DFT (r2SCAN) run on InGaZnO4 in the amorphous state, O atom (bonded to 3 In and 1 Ga; 2.98 Å from the defect) at an O vacancy holding one H (charge +1; as H on metal; the missing O was bonded to 1 In, 1 Ga and 1 Zn; nearest metals In at 1.9 Å, Ga at 2.3 Å, Zn at 2.4 Å, In at 2.8 Å and In at 3.4 Å) (remark: such values missed their lab check; a learned potential made the glass; the sign means little, as η is near 1) finished: nuclear quadrupole coupling constant C_Q of ¹⁷O = 3.60 MHz, η (EFG) = 0.97